a-In–Ga–Zn–O with cation ratio In:Ga:Zn = 3:1:1, O atom (bonded to 2 In and 1 Zn; 2.61 Å from the defect) at an O vacancy holding two H (charge 0; as two H on metals; the missing O was bonded to 2 In and 1 Ga; nearest metals In at 1.8 Å, Ga at 2.0 Å, In at 2.9 Å, Zn at 3.1 Å and In at 3.3 Å)
functional: LAK on r2SCAN geometries
remark: such values missed their lab check; a learned potential made the glass; includes a lasting rearrangement of the glass
C_Q(¹⁷O): 3.12 MHz

β-Si$_3$N$_4$(0001) slab covered with 6.0 F/nm² and 6.0 NH/nm², etch step (*N)2(*NH)SiF + HF(g) + NH3(g) → (*N)(*NH)SiF2 + *NH + NH3(g) (HF breaking the Si-N back bond (to *N), with NH3 as the proton's relay), 1.50 nm² surface cell
functional: transition-state theory on rev-vdW-DF2//r2SCAN+rVV10
remark: r2SCAN+rVV10 missed its lab check on barriers
base-10 logarithm of the first-order rate constant in s⁻¹ for reaction of the adsorbed reactant at 25 °C: -8.1
base-10 logarithm of the first-order rate constant in s⁻¹ for reaction of the adsorbed reactant at 250 °C: 0.4
base-10 logarithm of the first-order rate constant in s⁻¹ for reaction of the adsorbed reactant at 600 °C: 5.0

gas-phase oxygen transfer Rh(EtCp) + N2O → RhO(EtCp) + N2
functional: r2SCAN-D4//ωB97X-D3(BJ)
remark: the same calculation in ωB97M-V missed its lab check on transition metals' reaction enthalpies
ΔH$_r$(T = 298 K): -291.0 kJ mol⁻¹

wurtzite GaN, ruthenium interstitial defect, charge +1, spin 1/2, about Cs symmetry, nucleus: Ga with 4 N at 1.93 to 1.95 Å, 3.93 Å from the atom with the most spin
functional: PBEsol on HSE06 geometries
remark: this charge is never the stable one
C$_Q$(⁶⁹Ga): -5.63 MHz
spin density integrated over the atom's Voronoi cell: 0.013 electrons

SiH(SiH$_3$)$_2$-H + HF (Si-H cleavage in water, Si cluster model), associative pathway, 6 additional explicit waters, etchant concentration 1 mol/L
functional: ωB97M-V/SMD//B3LYP-D4
remark: this method missed its lab check
gas-phase electronic energy term in the Gibbs free energy barrier ΔG‡ at 25 °C: 29.0 kJ mol⁻¹
continuum solvation component of the Gibbs free energy barrier at 25 °C: 2.7 kJ mol⁻¹
ZPE contribution to ΔG‡ at 25 °C: 1.3 kJ mol⁻¹
thermal enthalpy term ΔH‡_therm of the Gibbs energy of activation at 25 °C: 1.1 kJ mol⁻¹
entropy term (-TΔS) of the free energy barrier at 25 °C: 49.7 kJ mol⁻¹

monoclinic HfO$_2$, pair made of substitutional yttrium on the hafnium site and a copper interstitial defect, charge -2, atom: O with 1 Cu at 2.00 Å, 2 Hf at 2.07 to 2.12 Å and 1 Y at 2.31 Å, 2.0 Å from the defect
functional: HSE06 ΔSCF on r2SCAN geometries
remark: such values missed their lab check
O 1s core-level shift relative to the same site in the perfect crystal: -0.89 eV
O 1s core-level binding energy shift relative to the average over O sites in the perfect crystal: -1.15 eV

monoclinic ZrO$_2$, pair made of substitutional silicon on the zirconium site and a native oxygen interstitial, charge -1, spin 1/2, about C1 symmetry, nucleus: O with 1 Si at 1.63 Å and 1 Zr at 2.26 Å, part of the defect and with the most spin
functional: r2SCAN on HSE06 geometries
remark: this charge is never the stable one
e²qQ/h for ¹⁷O: -6.15 MHz
spin density integrated over the atom's Voronoi cell: 0.459 electrons

pristine Ru(0001), band of the C-O stretch of O bonded to C and Ru (the higher in wavenumber of 2 such; one mode per cell) at the reacting site after the step Cu(acac)2 → Cu(acac)* + acac*, cell area 1.0 nm²
functional: r2SCAN+rVV10
remark: the product may have lower forms
mean length of the bonds involved in the stretch: 1.254 Å
bond-parallel Cartesian force constant k$_∥$ between the two bonded atoms: 45.9 eV/Å²
assigned motion's contribution to the vibrational band: 79 %